DFT results

- hydroxylated α-cristobalite SiO<sub>2</sub>(101) (single silanols, 4.9 OH/nm²), band of the Si-O stretch of OH bonded to Si and Zn (one mode per cell) at the reacting site after the step Zn-O-H* + Hf(NMe2)4 → Zn-O-Hf(NMe2)3* + HNMe2 (earlier: ZnMe2 binds at O-H and loses Me as CH4, then H2O replaces the grafted group's Me with OH, releasing CH4), cell area 1.6 nm²: rev-vdW-DF2 (remark: the product may have lower forms) mean length of the stretching bonds 1.678 Å